Simulation summary

ωB97M-V//ωB97X-D3(BJ) run on gas-phase dissociation ZrF4(PMe3)⁻ → ZrF3(PMe3)⁻ + F (remark: not checked against measurements; a ground state's spin is unsure; the ion is at best metastable; a dipole-bound anion wouldn't show in this basis) finished: dissociation energy at 0 K = 6.40 eV
transition-state theory on rev-vdW-DF2//r2SCAN+rVV10 run on bare Mo(110), reaction Mo-[C3H7Si]* + MoCl5 → Mo-MoCl4* + [C3H7Si]Cl at a full inhibitor layer of trichloro(propyl)silane (bound by Si(nPr)Cl3 → SiC3H7* + 3 Cl*; 2.0 per nm²), 1.54 nm² cell, gas at 10 Pa (remark: not checked against measurements; a higher saddle may lie on the way; from a constrained structure, not a true saddle; its electronic state is in doubt; other bonds change too; the product can fall back, so it assumes a further step that takes 1 s; with estimated vibrations) finished: log₁₀ of the net reaction rate per surface site (s⁻¹) at 250 °C, side reactions ignored = 1.6, log₁₀ of the net reaction rate per surface site (s⁻¹) at 400 °C, side reactions ignored = 2.7, log₁₀ of the net reaction rate per surface site (s⁻¹) at 550 °C, side reactions ignored = 2.1
HSE06 on r2SCAN+rVV10 geometries run on anatase TiO2 with 1 Pb for Ti and 2 Ta for Ti in 8 formula units, lowest arrangement found, stress-free, space group P2 (remark: not checked against measurements) finished: calculated VBM–CBM gap = 2.80 eV
transition-state theory on r2SCAN+rVV10 run on otherwise H-saturated 4H-SiC(000-1), reaction SiHCl3(g) → SiCl3* + H* (dissociative adsorption) at two neighbouring top atoms (bare C and bare C), 0.98 nm² cell (remark: this method missed its lab check on barriers; a barrierless path may exist; a spin crossing wasn't calculated) finished: log10(rate/s⁻¹) per free site from the gas at 1 Torr, 1100 °C = 3.4, log10(rate/s⁻¹) per free site from the gas at 1 Torr, 1350 °C = 3.4, log10(rate/s⁻¹) per free site from the gas at 1 Torr, 1600 °C = 3.4